Calculated properties

r2SCAN with HSE06 band edges gives a NiSi/a-Al$_2$O$_3$ gate stack (remark: a learned potential made the glass; doubtful) a hole barrier of 3.949 eV.

r2SCAN+rVV10 with HSE06 band edges predicts that orthorhombic Sr$_2$Si(100) covered by cubic Mg$_2$Ge(110) has a valence offset (film less substrate) of -0.11 eV and a conduction offset (film less substrate) of -0.48 eV.

r2SCAN+rVV10 gives the Ag(111)–SrMoO$_4$(112) (scheelite type) interface a spacing of 1.82 Å.

r2SCAN+rVV10 with HSE06 band edges gives the Pd(001)–BaWO$_4$(001) (scheelite type) interface an electron barrier of 2.54 eV.